First-principles data

| Formula | Space group | Case | Theory | V/N [Å3/atom] |
|---|---|---|---|---|
| Nb<sub>2</sub>Si<sub>3</sub>C<sub>5</sub> | No. 160 | +2% uniaxial strain along [0001] | PET-OMAD-S (machine-learned potential) | 12 |
| Sc<sub>2</sub>PbSnO<sub>6</sub> | No. 148 | - | GGA-PBEsol | 14 |